Computed values

amorphous SnO2, one N2 molecule, at one cell's bottleneck, centred 1.64 Å from the nearest atom of the undisturbed glass, closest contact N to O 2.26 Å; r2SCAN+rVV10 (remark: not checked against measurements; a learned potential made the glass; for the intact gas, which may also react with the glass; what the saddle joins is unconfirmed; the top is approximate, as no saddle converged); barrier to permeation (highest point of the easiest path through the glass, relative to the free gas) 3.58 eV; barrier to diffusion (highest point of the easiest path through the glass, relative to the lowest site) 2.69 eV; zero-point correction to the barrier to permeation 0.07 eV
Y2Si2O7 glass, one H2 molecule, at one cell's bottleneck, in a ring of 3 Y, 1 Si and 4 O atoms, centred 1.6 Å from the nearest atom of the undisturbed glass, closest contact H to O 1.75 Å; r2SCAN+rVV10 (remark: not checked against measurements; a learned potential made the glass; a lower path may be missing); barrier to permeation (highest point of the easiest path through the glass, relative to the free gas) 1.42 eV; barrier to diffusion (highest point of the easiest path through the glass, relative to the lowest site) 1.64 eV; zero-point correction to the barrier to permeation 0.16 eV